Computed values

Rb3KPo2 [P-4m2] by HSE06 hybrid DFT (remark: doubtful: it includes the strain energy of another functional's geometry) -> energy of mixing from K2Po and Rb2Po in the Fm-3m structure 3.809 meV/atom
RbKPo [I-4m2] by DFT-LDA -> energy of mixing from K2Po and Rb2Po in the Fm-3m structure 6.942 meV/atom